## Al(iPr-amd)I2 adsorbed on Al/Cu-terminated η2-CuAl(001) (axes b < c < a), iPr-amd: N,N'-diisopropylacetamidinate
detailed balance with unit sticking on optB88-vdW//rev-vdW-DF2 results
remark: the same calculation in rev-vdW-DF2 missed its lab check on binding energies; some starts fell apart, so it may be short-lived
log10(k_des/s⁻¹) at 200 °C: -2.3
log10(k_des/s⁻¹) at 300 °C: 1.5
log10(k_des/s⁻¹) at 400 °C: 4.2

## 1,5-cyclooctadiene on the (100) face of Rh, cod: 1,5-cyclooctadiene
detailed balance with unit sticking on rev-vdW-DF2 results
remark: this method missed its lab check on binding energies
log10(k_des/s⁻¹) at 200 °C: -7.3
log10(k_des/s⁻¹) at 300 °C: -2.9
log10(k_des/s⁻¹) at 400 °C: 0.2

## CHCNH₂* on Al/Cu-terminated θ-CuAl₂(101)
detailed balance with unit sticking on r2SCAN+rVV10//rev-vdW-DF2 results
remark: the same calculation in rev-vdW-DF2 missed its lab check on binding energies
log10(k_des/s⁻¹) at 200 °C: -10.3
log10(k_des/s⁻¹) at 300 °C: -5.4
log10(k_des/s⁻¹) at 400 °C: -2.0

## HCHO adsorbate on Ir(100)
detailed balance with unit sticking on rev-vdW-DF2 results
remark: this method missed its lab check on binding energies
log10(k_des/s⁻¹) at 200 °C: 1.8
log10(k_des/s⁻¹) at 300 °C: 4.5
log10(k_des/s⁻¹) at 400 °C: 6.4